DFT results

bond scission of adsorbed CH3C(CH2)C(CH2)(CH3)O that gives CH3C(CH2)(O)C(CH2)CH2* and H* on ruthenium (10-11) by rev-vdW-DF2 (remark: not checked against measurements) -> ΔEr (each adsorbed species calculated separately) -0.49 eV
the reaction SiH4* + F* → SiH3* + HF* on Mo(111) by RPBE//rev-vdW-DF2 (remark: not checked against measurements) -> ΔEr (each adsorbed species calculated separately) -0.14 eV